Crystal	Symmetry	Method	TCR at 300 K [% per K]	Specific electrical resistance at 77 K [uOhm cm]	Resistivity of a 8 nm nanowire along the most favorable of the three axes at 300 K [uOhm cm]	Current-weighted electron mean free path at 300 K [nm]	Drude relaxation time at 300 K [fs]	Electron thermal conductivity ke at 300 K (WF law) [W/m·K]
N4TaTi3	Pm-3m	r²SCAN	0.39	3.0	28	2.3	2.8	31
NiSiTh	I41md	r²SCAN	0.36	14	87	2.3	6.7	9.3
AlCaSiZn2	Imm2	r²SCAN	0.38	1.6	21	18	17	61
YNiIn2	Cmcm	r²SCAN	0.35	4.2	29	9.4	15	32